First-principles data

At the r2SCAN on HSE06 geometries level, a C_Si center in beta-silicon nitride (charge +1, spin 1/2, about Cs symmetry, nucleus: N with 3 Si at 1.73 to 1.75 Å, 2.77 Å from the atom with the most spin, mean of 2 alike) shows a quadrupole coupling eQVzz/h of ¹⁴N of -1.80 MHz and a net spin on the atom (in its Voronoi cell) of 0.076 electrons. According to r2SCAN on HSE06 geometries, the (Va_Ga + Hᵢ) complex in gallium(III) nitride (charge -1, spin 1/2, about C1 symmetry, nucleus: N with 4 Ga at 1.95 to 1.96 Å, 2.98 Å from the atom with the most spin, the lower in isotropic coupling's size of 2 such) has a quadrupole coupling eQVzz/h of ¹⁴N of -0.08 MHz and a net spin on the atom (in its Voronoi cell) of 0.036 electrons.